Simulation summary

## amorphous InGaZnO4 with a low mass density of 4.75 g cm⁻³, O atom (bonded to 1 In, 1 Ga and 1 Zn at 1.83 to 2.06 Å), pristine, quenched model 7
r2SCAN meta-GGA results
remark: such values missed their lab check; a learned potential made the glass; the sign means little, as η is near 1
quadrupole coupling C_Q of ¹⁷O: 5.40 MHz
field-gradient asymmetry η: 0.94